DFT results

aqueous oxidation of the Ge-Ge bond of GeH3-GeH3 (a cluster model of germanium) by peracetic acid, 3 further explicit waters, etchant at 1 mol/L, one-step oxidation | ωB97M-V/SMD//B3LYP-D4 (remark: this method missed its lab check) | Gibbs free energy of the reactant complex relative to the separated reactants at 25 °C 23.0 kJ mol⁻¹ | G(product complex) − G(separated reactants) at 25 °C -334.4 kJ mol⁻¹
Si–Br bond-breaking reaction of SiH2(SiH3)–Br, a cluster model for Si following halogen-based etching, with HF2⁻(aq), 3 further explicit waters, etchant at 1 mol/L, associative path | ωB97M-V/C-PCM//B3LYP-D4 (remark: this method missed its lab check) | Gibbs free energy of the reactant complex relative to the separated reactants at 25 °C 35.8 kJ mol⁻¹ | ΔG(INT) vs. separated reactants (adduct, 25 °C) -31.9 kJ mol⁻¹ | Gibbs energy of the second transition state relative to the separated reactants (Si-O forms and Si-Br breaks, 25 °C) -18.9 kJ/mol | G(product complex) − G(separated reactants) at 25 °C -51.5 kJ mol⁻¹
aqueous cleavage of the Si-O bond of Si(CH3)3-OSi(OH)3 (a cluster model of a silylated oxide or low-k film) by HF2⁻ with NH4⁺, 3 further explicit waters, etchant at 1 mol/L, its parts already together, direct path with no adduct | ωB97M-V/C-PCM//B3LYP-D4 (remark: this method missed its lab check) | Gibbs free energy of the reactant complex relative to the separated reactants at 25 °C 15.8 kJ mol⁻¹ | Gibbs free energy of the transition state (Si–F formation, Si–O cleavage and H transfer) relative to the separated reactants at 25 °C 89.7 kJ mol⁻¹ | G(product complex) − G(separated reactants) at 25 °C 25.0 kJ mol⁻¹
the aqueous oxidation of the Si-Ge bond of Si(OH)3-GeH3 (a cluster model of SiGe) by H2O2, 3 further explicit waters, etchant at 1 mol/L, multistep oxidation | PBE0-D3(BJ)/SMD//B3LYP-D4 (remark: this method missed its lab check) | Gibbs free energy of the reactant complex relative to the separated reactants at 25 °C 17.9 kJ mol⁻¹ | ΔG(INT) vs. separated reactants (adduct, 25 °C) 68.4 kJ mol⁻¹ | Gibbs energy of the second transition state relative to the separated reactants (Ge-O forms, Si-Ge breaks, O-O breaks and 2 H transfers, 25 °C) 78.5 kJ/mol | G(product complex) − G(separated reactants) at 25 °C -439.4 kJ mol⁻¹